Calculated properties

Crystal, Space group, Case, Functional, Remark, Result
wurtzite InSb, P63mc, "(11-20) surface, 7.0 Å film", DFT (PBEsol), -, γ_surf 0.43 J/m^2
ordered Ga0.2Al0.8Sb, Imm2, "(100) facet, 4.4 Å thick layer", vdW-DF2, doubtful: it includes the strain energy of another functional's geometry, γ_surf 0.44 J/m^2
C, -, "N substituting for C in a sheet, 1 in 32", RPBE, -, vacuum work function 3.56 eV
cubic SnO2, Pa-3, "(001) facet, 5.1 Å thick layer", DFT (PBEsol), -, mean nearest-neighbor separation 2.006 Å; film thickness measured between the outermost atomic centers 4.184 Å; minimum distance between any two atoms 1.968 Å